Simulation summary

Task: estimate the DFT-PBEsol result for the monoclinic FeCu4Al5 (010) surface [C2/m, monoclinic] (8.0-Å-thick slab).
Answer: mean distance to the nearest neighbour 2.449 Å, distance between the film's outermost nuclei 6.175 Å and shortest distance between two atoms 2.411 Å